Simulation summary

We ran r2SCAN meta-GGA on the (10-10) surface plane of Mg5Bi (space group R32) (t_film = 8.0 Å) and found that its E_surf is 0.59 J m-2.
We ran SOGGA on the (11-20) surface plane of TaCoNiSi3 (space group R3m) (t_film = 9.6 Å) (remark: doubtful: it includes the strain energy of another functional's geometry) and found that its E_surf is 2.30 J m-2.
When the (100) surface plane of IrGeSe (space group P21) (t_film = 11.2 Å) is calculated with r2SCAN meta-GGA, the E_surf is 0.95 J m-2.
When the (110) surface of Ir2Ni5Ga (space group Fmmm) (8.3 Å film) is calculated with HSE06 hybrid DFT (remark: doubtful: it includes the strain energy of another functional's geometry), the E_surf is 1.94 J m-2.
We ran AM05 on the (100) surface plane of YZrAs (space group P4/nmm) (t_film = 4.1 Å) (remark: doubtful: it includes the strain energy of another functional's geometry) and found that its E_surf is 1.57 J m-2.
When the (100) surface plane of Ir5Rh4 (space group I4/mmm) (t_film = 8.1 Å) is calculated with DFT (PBEsol), the E_surf is 3.00 J m-2.
We ran HSE06 hybrid DFT on the (100) surface of PdSn4 (space group P4/nbm) (12.9 Å film) (remark: doubtful: it includes the strain energy of another functional's geometry) and found that its E_surf is 0.71 J m-2.
When the (100) surface plane of Co4Ni3 (space group Immm) (t_film = 4.9 Å) is calculated with r2SCAN meta-GGA, the E_surf is 2.54 J m-2.
When the (010) surface plane of YWN3 (space group Pmc21) (t_film = 17.7 Å) is calculated with r2SCAN meta-GGA, the E_surf is 1.09 J m-2.
When the (110) surface of RbK2H2F (space group I4/mmm) (8.4 Å film) is calculated with DFT-LDA (remark: doubtful: it includes the strain energy of another functional's geometry), the E_surf is 0.25 J m-2.
When the (100) surface plane of CoNi3Cu2 (space group Pmn21) (t_film = 4.9 Å) is calculated with r2SCAN meta-GGA, the E_surf is 2.23 J m-2.
When the (11-20) surface plane of Ti2Ru3Sb2 (space group R3m) (t_film = 8.7 Å) is calculated with DFT (PBEsol), the E_surf is 1.89 J m-2.
We ran MS1 on the (100) surface plane of BiSb3Se6 (space group P21/m) (t_film = 11.4 Å) (remark: doubtful: it includes the strain energy of another functional's geometry) and found that its E_surf is 0.16 J m-2.
When the (100) surface plane of In2Ga2BAs5 (space group I-4m2) (t_film = 5.9 Å) is calculated with HSE06 hybrid DFT (remark: doubtful: it includes the strain energy of another functional's geometry), the E_surf is 0.61 J m-2.
We ran HSE06 hybrid DFT on the (001) surface plane of Ti5In6 (space group Immm) (t_film = 6.6 Å) (remark: doubtful: it includes the strain energy of another functional's geometry) and found that its E_surf is 1.47 J m-2.
We ran DFT (PBEsol) on the (110) surface plane of AgCu6 (space group Immm) (t_film = 8.4 Å) and found that its E_surf is 1.47 J m-2.